Calculated properties

The (100) surface of Al6PAs5 [C2] (17.9 Å film) was studied in DFT-HSE06, where its ionization potential equals 5.87 eV. Within DFT-r2SCAN, a (11-20)-oriented CsMnInCl6 surface [P312] (d_slab = 13.1 Å) is found to have an ionization potential of 6.55 eV. Within DFT-PBEsol, a (100)-oriented Cd2SnGeP4 surface [I-4] (d_slab = 5.8 Å) is found to have an ionization potential of 4.86 eV. a (110)-oriented Na5Cl4Br surface [C2/m] (d_slab = 3.8 Å) was studied in v2-sregTM, where its ionization potential equals 6.69 eV. The (100) surface of RuAsSe [P21] (11.2 Å film) was studied in DFT-PBEsol, where its ionization potential equals 5.12 eV. A neutral S vacancy (site 4 of 5) in a sheet of Mo3S5Te (27-atom simulation cell) was studied in DFT-r2SCAN (remark: doubtful), where its ionization potential equals 5.40 eV. The (001) surface of In2GaAlSe6 [C2/c] (7.9 Å film) was studied in DFT-HSE06, where its ionization potential equals 6.30 eV. a (100)-oriented Cs2MgI4 surface [I4/mmm] (d_slab = 14.5 Å) was studied in DFT-HSE06, where its ionization potential equals 5.76 eV. Within HSE06+D3, a nanosheet of SiTe [Cmc21] (thickness of 2 layers) is found to have an ionization potential of 4.88 eV. a (010)-oriented Li5NBr2 surface [Immm] (d_slab = 14.9 Å) was studied in DFT-PBEsol, where its ionization potential equals 3.11 eV. Within DFT-r2SCAN, a (010)-oriented Sr2UCu2S5 surface [C2/m] (d_slab = 3.9 Å) is found to have an ionization potential of 4.10 eV. The (100) surface of TiNbO4 [Pmma] (5.8 Å film) was studied in DFT-HSE06, where its ionization potential equals 4.37 eV. The (100) surface of In4GaAs5 [I-4m2] (8.5 Å film) was studied in DFT (LDA), where its ionization potential equals 5.01 eV. The (010) surface of PbSn5Se6 [C2/m] (12.7 Å film) was studied in HSEsol+SOC, where its ionization potential equals 4.92 eV. a (100)-oriented Na3CoO2 surface [P42/mnm] (d_slab = 13.9 Å) was studied in r2SCAN+rVV10, where its ionization potential equals 2.48 eV. a (100)-oriented Ba2CdSb2 surface [Cmc21] (d_slab = 7.3 Å) was studied in HSEsol, where its ionization potential equals 3.85 eV. A neutral Te vacancy in a sheet of PtTeCl2 (32-atom cell) was studied in HISS (remark: doubtful), where its ionization potential equals 7.80 eV. a (11-20)-oriented Ce2N2Se surface [P-3m1] (d_slab = 5.8 Å) was studied in DFT-HSE06, where its ionization potential equals 4.64 eV. Within TASK, a (11-20)-oriented Mg2Cd3S5 surface [R-3m] (d_slab = 7.5 Å) is found to have an ionization potential of 5.26 eV. Within r2SCAN+rVV10, a (010)-oriented CsHO surface [Pnma] (d_slab = 8.6 Å) is found to have an ionization potential of 3.38 eV. Within DFT-PBEsol, the (110) surface of BaScAgS2Se [Cmcm] (3.8 Å film) is found to have an ionization potential of 4.52 eV. Within optB88-vdW, a (010)-oriented Ge3SiC surface [Cm] (d_slab = 7.3 Å) is found to have an ionization potential of 4.93 eV. Within rVV10, a nanosheet of BiSeBr [P3m1] (1-layer) (remark: doubtful) is found to have an ionization potential of 6.30 eV. A nanosheet of TiMo4S8Se2 was studied in MS-PBEl (remark: doubtful), where its ionization potential equals 5.75 eV.